Computed values

| compound | system | functional | remark | energy of the initial state with respect to a lone neutral passivated site and a free H2 molecule [eV] | transition state (TS) energy with the non-interacting neutral passivated defect and H2 gas molecule as the reference [eV] |
|---|---|---|---|---|---|
| a Si dangling bond (backed by three C) near the interface of SiO2 on 4H-SiC(11-20) | 0.8 Å into the 4H-SiC from interface 1, total charge 0, reaction: Si-H + H′2 → Si-H′ + HH′ | RPBE | one path at one site in one model; an end point may not be fully relaxed; the same calculation in HSE06 missed its lab check | 0.32 | 2.91 |